BEEF-vdW predicts that lead incorporated on the silicon sublattice (Pb_{Si}) in Pd4SiP (space group No. 70) (sublattice concentration 1/4) has a substitutional energy of 1.58 eV. r²SCAN+SOC gives gallium incorporated on the germanium sublattice (Ga_{Ge}) in Sr2Pt3Al4Ge (space group No. 115) (sublattice concentration 1/4) (remark: doubtful: it includes the strain energy of another functional's geometry) a substitutional energy of -0.11 eV.